Computed values

Co2AlO4 (Imma) was studied in r2SCAN+U, where its atomic volume equals 9.5 A^3/atom.